ordered Zr0.5Ti0.5Au4 in P4/m | GGA-PBEsol | lowest q = 0 optical phonon frequency ν_opt (minus sign if imaginary) 56.74 cm⁻¹
In2AlGaB2Sb6 in P1 | DFT-LDA (remark: doubtful: it includes the strain energy of another functional's geometry) | ΔHf 0.16 eV per atom